Calculated properties

The etch step (*Si)2(*SiH)SiF + HF(g) + HF(g) → (*Si)2SiF2 + *SiH2 + HF(g) (HF breaking the Si-Si dimer bond, with a second HF as the proton's relay) on H-terminated Si(100)-(2×1), one H per dimer atom (1.18 nm² surface cell) was studied in rev-vdW-DF2//r²SCAN+rVV10 (remark: not checked against measurements), where its total adsorption energy of both molecules before reaction, negative if bound equals -0.65 eV and its ΔE_rxn (separated reactants → separated products, most favourable site found) equals -1.43 eV.